DFT results

Q: What does LDA give for CsPt2Se3 in R-3m (-1% biaxial strain in the (10-10) plane)?
A: The atomic volume is 26.6 Å³ per atom.